Simulation summary

Formula & Symmetry & Case & Functional & Result \\
\hline
MoNi$_{4}$ & I4/m & (121) surface & PET-MAD, on a structure that it relaxed and DFT didn't & ΔE$_{ads}$ of O* (MLFF energy, MLFF-optimised geometry) -0.97 eV; OH adsorption energy from relaxation with a machine-learned potential -0.79 eV; difference in adsorption energies (O minus OH) from geometry optimisation with a machine-learned force field -0.18 eV \\
Pt$_{2}$Si & I4/mmm & (101) surface & PET-MAD, on a structure that it relaxed and DFT didn't & ΔE$_{ads}$ of O* (MLFF energy, MLFF-optimised geometry) 0.60 eV; CO adsorption energy from relaxation with a machine-learned potential -1.53 eV; difference in adsorption energies (O minus CO) from geometry optimisation with a machine-learned force field 2.13 eV \\